Computed values

r2SCAN on r2SCAN+rVV10 geometries gives a surface Ti atom (bonded to 6 Si, and to O of the adsorbate; level with the adsorbate-free surface's top heavy atom) beside reacted N2O (split into N2 (on Ti) and O (on Si and Ti)) on bare C54-TiSi2(001) (coverage 0.64 per nm²) (remark: the thin slab distorts; the surface is metastable, as it has a lower form; other products may be lower) a Bader atomic charge q(Ti) in the electronic ground state of 1.42 e and a Ti Bader charge (core-hole state, incl. hole charge) of 1.01 e.